Simulation summary

crystal, space group, case, functional, theoretical bandgap [eV]
vacancy-ordered double perovskite Rb2ZrCl6, Fm-3m, "(111) facet, 11.7 Å film", DFT-HSE06, 5.1
BaAg2Bi2, P4/nmm, "(100) surface, 7.4 Å film", HSE12s, 0.0
FeCoPt4Ni2, I4/mmm, "(100) surface, 7.6 Å film", DFT-HSE06, 0.0
Pb2CdO2BrCl, P-1, -, DFT-HSE06, 3.2
TaWMo2, -, "(010) thin film, about 9 Å thick (on the ordered crystal's own axes)", HISS+SOC, 0.0
CsNaHgTe2, I-4m2, "(100) facet, 4.8 Å film", DFT-HSE06, 1.8
TaMo2CN2, P-6m2, "(11-20) facet, 7.2 Å film", optB88-vdW, 0.0
Ti3Ir2Ge3, P-62m, -, DFT-HSE06, 0.0
MgZn2SSe2, P3m1, "(11-20) facet, 8.0 Å film", DFT-HSE06, 3.3
InAl3BP5, Cm, -, PBE0, 1.8
In5N2P3, Cm, "(010) facet, 7.8 Å film", optB88-vdW, 0.9
L12 ZrPt3, Pm-3m, -, WC, 0.0